Calculations on ordered Ba₁.₅Sr₀.₅Ir₄CuSb₃ in Fmm2, no. 42 with r2SCAN meta-GGA yield an average nearest-neighbor distance around Ba (CN = 16) of 3.481 Å.
Calculations on ordered Ba₀.₇₅Sr₀.₂₅CaSn in Pm, no. 6 with HSE06 hybrid DFT yield an average nearest-neighbor distance around Ba (CN = 16) of 4.093 Å and an average nearest-neighbor distance around Sr (CN = 16) of 4.069 Å.